Simulation summary

The O atom (of those within 4 Å) whose 1s level changes most at an O vacancy (charge +2) in amorphous In-Zn-O with In:Zn = 1:1 was studied in LAK with a full core hole on r2SCAN geometries (remark: such values missed their lab check; a learned potential made the glass; some sites aren't minima in HSE06; some sites include a lasting rearrangement of the glass), where its O K-edge onset (σ = 0.25 Mb, 1 eV broadening, calibrated to expt. ZnO peak, avg. of 32 sites) equals 531.27 eV, its lowest O K-edge XAS onset energy among 32 sites (at a cross section of 0.25 Mb, broadened by 1 eV, aligned to the experimental ZnO peak) equals 530.06 eV, its highest site-resolved O K-edge NEXAFS onset (32 sites, threshold of 0.25 Mb, spectra broadened by 1 eV and calibrated to the experimental peak of ZnO) equals 532.11 eV, its standard deviation (1σ) of the O K-edge absorption onset over 32 sites equals 0.42 eV, its average O K-edge NEXAFS onset energy (9 sites each bonded to 2 In and 2 Zn, 0.25 Mb cross-section criterion, 1 eV broadening, aligned using the experimental ZnO peak) equals 531.38 eV and its mean O K-edge NEXAFS onset of the 4 sites having 3 In as bonded neighbours (threshold of 0.25 Mb, spectra broadened by 1 eV and calibrated to the experimental peak of ZnO) equals 530.95 eV. Within r²SCAN, the point defect Cd_{Si} in Si (spin state with total moment 3 μB for defect charge +1 and 2 μB for defect charge 0) (remark: the spin is unsure; one charge would lose its carrier to a band; such values missed their lab check) is found to have a relaxation energy in charge state +1, from the equilibrium geometry of charge state 0 of 0.04 eV, a dimensionless Huang–Rhys coupling constant S for the defect relaxing in charge state +1 from its charge 0 geometry of 1.3, an effective phonon energy ħΩ in charge state +1, along the +1/0 configuration coordinate of 31 meV, a relaxation energy in charge state 0, from the equilibrium geometry of charge state +1 of 0.04 eV, a dimensionless Huang–Rhys coupling constant S for the defect relaxing in charge state 0 from its charge +1 geometry of 1.3 and an effective phonon energy ħΩ in charge state 0, along the +1/0 configuration coordinate of 33 meV. Hf/N-terminated HfN(100) with adsorbed HfBr4 was studied in RPBE//rev-vdW-DF2 (remark: the same calculation in rev-vdW-DF2 missed its lab check), where its ΔE_ads (negative for stable adsorption) equals -2.61 eV and its formation energy referenced to solid Hf and gas-phase HBr and H2 equals -8.12 eV. the product complex for the gas-phase ligand-exchange reaction WH3F3 + AlH3 → WH4F2 + AlH2F (multiplicity: singlet) was studied in ωB97X-D3(BJ), where its F-Al Mayer bond order (extra bond between the reactants) equals 0.80 and its Σq_Hirshfeld (atoms of reactant 1) equals -0.26 e. Within r²SCAN, an O atom (bonded to 1 In and 2 Ga; 2.33 Å from the defect) at an O vacancy with one H 2.9 Å away (charge -1; as H on metal; the missing O was bonded to 1 In and 2 Ga; the metals nearest to the vacant site are Ga at 1.4 Å, Ga at 1.6 Å, In at 2.2 Å, Ga at 2.8 Å and Ga at 3.5 Å) in amorphous 2:3:1 indium-gallium-zinc oxide (remark: not checked against measurements; a learned potential made the glass; metals trap two of the electrons, and in HSE06 such forms are almost never as stable as charge +1; without the cell's charged background, about 0.2 eV higher per unit of positive charge; with the core hole its sign may differ) is found to have an initial-state oxygen 1s core-electron binding energy minus its mean value in the film without defects of 0.07 eV and an initial-state O 1s core-level shift (CLS) from the same atom's binding energy in the pristine structure of 0.00 eV. Within harmonic transition-state theory on RPBE//rev-vdW-DF2, SiH4* → SiH3* + H* on Si-terminated TaSi2(10-12) with 11.8 Si/nm² preadsorbed (supercell area of 1.53 nm²) (remark: the reactant is unbound in this method, so this means little) is found to have a log10 of the forward rate constant in s⁻¹ at 200 °C of 7.4, a log10 of the forward rate constant in s⁻¹ at 300 °C of 8.1 and a log10 of the forward rate constant in s⁻¹ at 400 °C of 8.7. an m-ZrO2 (-111) slab in vacuum (P21/c, 6 cation layers) (2×1 supercell, non-passivated, 2 Y_Zr and 1 V_O in each 89 Å² cell, dopants placed in the interior (middle) layers) was studied in one-shot HSE06 on r2SCAN+rVV10 orbitals and geometries (remark: not checked against measurements; the k-mesh can miss a band edge), where its surface ionization potential on the side where the vacuum level lies higher equals 7.60 eV, its ionisation energy I measured to the lower of the slab's two vacuum levels equals 7.46 eV, its EEA on the high-vacuum-level side of the film equals 2.61 eV, its electron affinity (EA) on the lower-vacuum-level side equals 2.46 eV and its calculated energy band gap (counting any surface states) equals 4.99 eV. The F_{O}-P_{Si} complex in zircon-type ZrSiO4 (charge -1, spin 1/2, about C1 symmetry, nucleus: Zr with 7 O at 2.14 to 2.33 Å and 1 F at 2.18 Å, with the most spin) was studied in DD-PBE0 on HSE06 geometries (remark: hardly checked against measurements for such a metal; this charge is never the stable one; the orbital term is left out, and may be large; the isotropic part lacks core polarization), where its ⁹¹Zr anisotropic hyperfine coupling constant b (A∥ = a + 2b) equals 12.0 MHz. V_O with NH added, near the amorphous La2O3/amorphous SiO2 interface (d_int = 1.8 Å (in a-La2O3, from interface #1)) was studied in HSE06 (remark: one site in one model; the passivant doesn't stay bonded at the defect; this method missed its lab check), where its Fermi-contact term A_iso for N-14, atom of highest spin density, q = +4 equals 18.8 MHz. Within PBEsol, diffusion of the interstitial H along the coincidence interface of IrAl(110) with O-terminated α-quartz SiO2(0001) (10:6 lattice match, 0° rotation, strains of 1.4% and -0.6% in SiO2) (remark: the same calculation in r2SCAN missed its lab check; an idealized interface) is found to have a segregation energy referenced to the identical defect in bulk IrAl (negative values favor segregation) of -2.48 eV. Within r2SCAN ΔSCF, the S_{C}-S_{C} complex in 4H-SiC (4H polytype, charge 0, on the C site with 4 Si at 1.89 Å and the C site with 4 Si at 1.88 to 1.90 Å, atom: Si with 2 C at 1.81 Å, 2 S at 2.12 to 2.54 Å and 2 Si at 2.43 to 2.44 Å, 2.1 Å from the defect) (remark: such values missed their lab check; the frozen core may make Si's shifts 10 to 20% too large) is found to have a Si 2p BE shift referenced to the same crystallographic site in the pristine host of -0.79 eV, a Si 2p core-level binding energy shift relative to the average over Si sites in the perfect crystal of -0.77 eV, an initial-state term of ΔEB(Si 2p) (defective minus perfect crystal, same site) of -0.30 eV and a ΔEB(Si 2p) due to final-state effects (vs. the same site in the pristine host) of -0.49 eV. the aqueous cleavage of the Sc-O bond of Sc(OH)F(H2O)-OSc(OH)2(H2O) (a cluster model of Sc2O3) by HF with H3O⁺ (3 further explicit waters, etchant at 1 mol/L, its parts already together, an alternative to the lowest path found, a path on which the metal first binds the new group) was studied in PBE0-D3(BJ)/SMD//B3LYP-D4 (remark: this method missed its lab check; the metal has fewer neighbors than in many solids, so may react far more easily than its film; the metal may hold too few waters; ωB97M-V's barriers on metals are below measured ones; forms with a further bridge, which can be much lower, were left out), where its effective activation Gibbs energy at 25 °C (maximum rise above the lowest preceding minimum, reactants included) equals 46.8 kJ mol⁻¹. Within optB86b-vdW on r2SCAN geometries, vacancy-mediated Ti diffusion in intermetallic PtAl2 (Fm-3m, cubic) (Al sublattice, paired with V_Al, rich limits at the elemental references or the onset of spontaneous vacancy formation, other compounds not considered) (remark: the same calculation in r2SCAN missed its lab check; diffusion in real samples may be far faster) is found to have an activation energy for diffusion including vacancy formation in the platinum-rich limit of 1.99 eV and an activation energy for diffusion including vacancy formation in the aluminum-rich limit of 3.31 eV. The reaction O-InEt2* + H2O → O-InEt(OH)* + C2H6 (co-reactant's ligand exchange; following O-H* + InEt3 → O-InEt2* + C2H6; the grafted In is bonded to one O and one OH of the surface) on SiO2(101) (α-cristobalite, 4.9 single silanols/nm²) (cell area 1.63 nm²) was studied in r2SCAN+rVV10 (remark: this method missed its lab check on barriers), where its barrier height ΔE‡ referenced to the adsorbed reactant state equals 1.07 eV, its energy of the transition state with respect to the infinitely separated reactants equals 0.28 eV and its ΔE‡_rev (adsorbed products → TS) equals 1.01 eV. Within DD-RSH-CAM, Fe on Al's site in InAlP2 (P-4m2) (remark: this method missed its lab check on levels) is found to have a zero-phonon line energy E_ZPL for capture of an electron by the defect with charge 0 of 1.54 eV, a Franck–Condon shift for electron capture at charge 0 of 0.18 eV, a ⟨ħω⟩ (e⁻ capture, initial q = 0) of 41 meV, a lower bound on the Huang–Rhys factor S for electron capture in charge state 0 of 4.5, a classical barrier for nonradiative electron capture in the 0 charge state of 2.55 eV and an emission maximum assuming radiative electron capture by a center of charge 0 of 1.36 eV. The band of the skeletal bend at N bonded to two Al and two C (mixed with the symmetric Al-N stretch of N bonded to two Al and two C; one mode per cell) at the reacting site before the step SiMe3* → SiMe2* + Me* (earlier: SiMe3(NMe2) dissociates at its bond to NMe2) on bare Al(111) surface (1.1 nm² surface cell) was studied in r2SCAN+rVV10, where its share of the assigned vibration in the band equals 29 %. One Ar atom in vitreous Sc2O3 was studied in rev-vdW-DF2 on r2SCAN+rVV10 geometries (remark: not checked against measurements; a learned potential made the glass; in some cells a lower path may be missing, or what the saddle joins is unconfirmed, or the top is approximate, as no saddle converged, or the gas only turns or shifts at the saddle), where its median permeation barrier over 5 cells (highest point on the lowest-barrier path through the glass, relative to the free gas) equals 4.87 eV and its median diffusion barrier over 5 cells (highest point on the lowest-barrier path through the glass, relative to the lowest-energy site) equals 3.13 eV. outward hopping of O atoms at the TiSi(210) surface with Si/Ti termination (axes b < c < a, the most weakly bound atom of an adsorbed layer of 10.3 O atoms/nm² (10 per cell), with the others left on the surface, from its most stable site 2.15 to 4.3 Å deep to that up to 2.15 Å deep) was studied in rev-vdW-DF2 + harmonic transition-state theory (remark: not checked against measurements), where its decadic logarithm of the 200 °C rate coefficient in s⁻¹ equals 5.5, its decadic logarithm of the 300 °C rate coefficient in s⁻¹ equals 6.7 and its decadic logarithm of the 400 °C rate coefficient in s⁻¹ equals 7.6. The point defect Tc_{In} in bixbyite In2O3 (Ia-3, cubic) (charge +1, spin 3/2, on the In site with 6 O at a mean 2.18 Å, about S6 symmetry, nucleus: O with 4 In at 2.15 to 2.20 Å, 4.51 Å from the atom with the most spin, mean of 6 alike) was studied in r2SCAN on HSE06 geometries, where its ¹⁷O quadrupole coupling constant equals 1.11 MHz and its integrated spin magnetization in the atom's Voronoi volume equals 0.002 electrons. Within rev-vdW-DF2, an ordered monolayer of the alcohol C4H10O (R-OH → RO* + H*, R = butyl, H* on a surface anion) on clean α-Al2O3(1-102) surface (grafting density 2.74 molecules/nm², 2 per simulation cell) (remark: not checked against measurements; protons moved, so the layer isn't quite the equation's product) is found to have an energy change per molecule on reaction of the gas with the uncoated surface (negative if energy is released) of -2.10 eV and a ΔE_rxn per unit area (vs uncoated surface + gas, negative if exothermic) of -5.7 eV/nm². Within PBEsol, Re_4 cluster adsorbed on a freestanding MoS2 monolayer with a top-side S vacancy concentration of 1/16 (lowest-energy structure found, unreacted with the surface) (remark: the same calculation in r2SCAN+rVV10 missed its lab check; rests on an intact structure that is metastable against reacting with the surface) is found to have an energy per atom relative to the bulk metal of 2.66 eV and an E_bind per atom, free-atom reference (positive = stable) of 6.13 eV. The point defect Fe_{Al} in Al7BN8 (Cm, monoclinic) (chemically ordered alloy, 4b position with a first shell of 4 N at a mean radius of 1.90 Å, each μ fixed at its elemental-phase value) was studied in HSE06 (remark: a hybrid suits this metal reservoir poorly; not checked against measurements), where its defect formation energy with EF halfway between the VBM and CBM equals 2.93 eV, its ground-state defect charge for EF − EV = Eg/2 equals 0.00 e, its E_f(q = +2, EF = E_VBM) equals 1.88 eV, its E_f(q = 0, EF = E_VBM) equals 2.93 eV, its E_f(q = -1, EF = E_VBM) equals 5.85 eV and its E_f(q = -2, EF = E_VBM) equals 10.60 eV. An O atom (bonded to 4 Zn; 3.48 Å from the defect) at an O vacancy holding one H (charge +1; as H on metal; the missing O was bonded to 2 Ga and 1 Zn; nearest metals Ga at 1.9 Å, Ga at 2.0 Å, Zn at 2.6 Å, Zn at 3.0 Å and Zn at 3.4 Å) in amorphous Ga-Zn oxide (Ga:Zn = 1:5) was studied in HSE06 on r2SCAN geometries (remark: such values missed their lab check; a learned potential made the glass), where its ¹⁷O quadrupole coupling C_Q (eQV_zz/h) equals -1.65 MHz. An H atom (neighbours Zn at 1.63 Å (which has 3 O), Zn at 1.90 Å (3 O); nearest O at 2.60 and 2.67 Å) at an O vacancy holding one H (charge -1; as H on metal; the missing O was bonded to 1 Ga and 3 Zn; nearest metals Zn at 1.8 Å, Zn at 1.9 Å, Ga at 2.3 Å, Zn at 2.4 Å and Zn at 3.3 Å) in amorphous Ga-Zn-O with Ga:Zn = 1:2 was studied in LAK on r2SCAN geometries (remark: such values missed their lab check, which had only other elements; a learned potential made the glass; metals trap two of the electrons, and in HSE06 such forms are almost never as stable as charge +1; includes a lasting rearrangement of the glass), where its C_Q(²H) equals 0.063 MHz and its asymmetry parameter η of the electric field gradient tensor equals 0.24.